[transition-state theory on r²SCAN+rVV10] amorphous SiO2 with 4.1×10¹⁴ OH/cm², reaction O-H* + MoO2Cl2 → O-MoO2Cl* + HCl at a full inhibitor layer of pivalic acid (bound by tBuCOOH + OH* → C5H9O2* + H2O; 2.8 per nm²), surface cell area 1.45 nm², p = 10 Pa (remark: not checked against measurements; one patch of a glass that a learned potential made; the slab has a lower form; with estimated vibrations): Arrhenius activation energy of the reaction from the adsorbed state (400 °C) = 0.69 eV, log10 of the prefactor of the reaction from the adsorbed state in s⁻¹ (400 °C) = 13.2, log10 of the rate constant of the reaction from the adsorbed state in s⁻¹ (400 °C) = 8.0, log10 of the reverse rate constant in s⁻¹ (400 °C) = 11.4, log10 of the reaction probability per collision (400 °C) = -5.0
[transition-state theory on ωB97M-V//r²SCAN+rVV10] amorphous HfO2 with 6.7×10¹⁴ OH/cm², reaction O-H* + BuCHCH2 → O-(BuCHCH2·H)* (BuCHCH2 = 1-hexene), surface cell area 1.19 nm², p = 10 Pa (remark: r2SCAN+rVV10 missed its lab check on sticking probabilities; one patch of a glass that a learned potential made): Arrhenius activation energy of the reaction from the adsorbed state (250 °C) = 2.05 eV, log10 of the rate constant of the reaction from the adsorbed state in s⁻¹ (250 °C) = -9.6, log10 of the forward rate per site in s⁻¹, ignoring the reverse reaction (250 °C) = -14.1
[transition-state theory on optB88-vdW//r²SCAN+rVV10] amorphous Si3N4 surface with 4.3 NH2 nm⁻² and 4.3 NH nm⁻², reaction C5HF6O2* + H2O → Hhfac + OH* at a full inhibitor layer of hexafluoroacetylacetone (enol) (bound by Hhfac + NH2* → C5HO2F6* + NH3; 1.7 per nm²), surface cell area 1.16 nm², p = 10 Pa (remark: r2SCAN+rVV10 missed its lab check on layers' densities and losses; its edge-sharing tetrahedra may be unusually reactive; one patch of a glass that a learned potential made; the slab has a lower form): Arrhenius activation energy of the reaction from the adsorbed state (250 °C) = 1.10 eV, log10 of the rate constant of the reaction from the adsorbed state in s⁻¹ (250 °C) = -0.2, log10 of the reverse rate constant in s⁻¹ (250 °C) = -2.4, Arrhenius activation energy of desorption of the gaseous product (250 °C) = 0.94 eV, log10 of the rate constant of desorption of the gaseous product in s⁻¹ (250 °C) = 8.2, log10 of the reaction probability per collision (250 °C) = -13.1
[transition-state theory on optB88-vdW//r²SCAN+rVV10] clean TiN(100) surface, reaction C5H7O2* + H2 → Hacac + H* at a full inhibitor layer of acetylacetone (enol) (bound by Hacac → C5H7O2* + ½ H2; 3.4 per nm²), surface cell area 1.78 nm², p = 10 Pa (remark: r2SCAN+rVV10 missed its lab check on layers' densities and losses): Arrhenius activation energy of the reaction from the adsorbed state (250 °C) = 1.37 eV, log10 of the rate constant of the reaction from the adsorbed state in s⁻¹ (250 °C) = -1.3, log10 of the reverse rate constant in s⁻¹ (250 °C) = 12.8, Arrhenius activation energy of desorption of the gaseous product (250 °C) = 0.98 eV, log10 of the rate constant of desorption of the gaseous product in s⁻¹ (250 °C) = 10.1, log10 of the reaction probability per collision (250 °C) = -18.0
[transition-state theory on r²SCAN+rVV10] amorphous Al2O3 with 7.2 OH per nm², reaction [C4H12NSi]* + Mo(MeCp)(CO)2(NO) → [C4H12NSi]Mo(MeCp)(CO)(NO)* + CO (Mo(MeCp)(CO)2(NO) = dicarbonyl(methylcyclopentadienyl)(nitrosyl)molybdenum) at a full inhibitor layer of bis(dimethylamino)dimethylsilane (bound by SiMe2(NMe2)2 + H* → SiC4H12N* + C2H7N; 1.8 per nm²), 1.11 nm² cell, gas at 10 Pa (remark: not checked against measurements; an unconfirmed saddle; one patch of a glass that a learned potential made; the slab has a lower form; with estimated vibrations): Arrhenius activation energy of the reaction from the adsorbed state (250 °C) = 1.96 eV, log10 of the prefactor of the reaction from the adsorbed state in s⁻¹ (250 °C) = 11.3, log10 of the rate constant of the reaction from the adsorbed state in s⁻¹ (250 °C) = -7.6, log10 of the reverse rate constant in s⁻¹ (250 °C) = 5.8, log10 of the reaction probability per collision (250 °C) = -20.3
[transition-state theory on rev-vdW-DF2//r²SCAN+rVV10] clean (0001) facet of Ru, reaction Ru(EtCp)2 → C14H17Ru* + H* (by C-H scission; Ru(EtCp)2 = bis(ethylcyclopentadienyl)ruthenium) at a full inhibitor layer of benzenethiol (bound by PhSH → C6H5* + S* + ½ H2; 1.9 per nm²), surface cell area 1.57 nm², p = 10 Pa (remark: not checked against measurements; an unconfirmed saddle; the inhibitors move aside, over an unknown barrier; with estimated vibrations): Arrhenius activation energy of the reaction from the adsorbed state (250 °C) = 3.08 eV, log10 of the rate constant of the reaction from the adsorbed state in s⁻¹ (250 °C) = -16.9, log10 of the reverse rate constant in s⁻¹ (250 °C) = -2.4, log10 of the reaction probability per collision (250 °C) = -28.8
[transition-state theory on optB88-vdW//r²SCAN+rVV10] bare W(110), reaction [C2H3O2]* + Mo(C6H6)2 → [C2H3O2]Mo(C6H6)* + C6H6 at a full inhibitor layer of acetic acid (bound by AcOH → C2H3O2* + ½ H2; 7.4 per nm²), less one molecule per cell,, 1.48 nm² cell, gas at 10 Pa (remark: not checked against measurements; a lower path may exist; from a constrained structure, not a true saddle; the top may be a constrained point on the way into the layer; the true top may be higher; with estimated vibrations): Arrhenius activation energy of the reaction from the adsorbed state (250 °C) = 2.83 eV, log10 of the rate constant of the reaction from the adsorbed state in s⁻¹ (250 °C) = -15.3
[transition-state theory on optB88-vdW//r²SCAN+rVV10] clean (111) facet of Cu, reaction RuCp2 → C10H9Ru* + H* (by C-H scission; RuCp2 = bis(cyclopentadienyl)ruthenium) at a full inhibitor layer of pyridine (bound by pyridine → C5H4N* + ½ H2; 4.7 per nm²), less one molecule per cell,, surface cell area 1.48 nm², p = 10 Pa (remark: not checked against measurements; with estimated vibrations): Arrhenius activation energy of the reaction from the adsorbed state (250 °C) = 1.93 eV, log10 of the rate constant of the reaction from the adsorbed state in s⁻¹ (250 °C) = -5.9, log10 of the reverse rate constant in s⁻¹ (250 °C) = 6.0, log10 of the reaction probability per collision (250 °C) = -15.5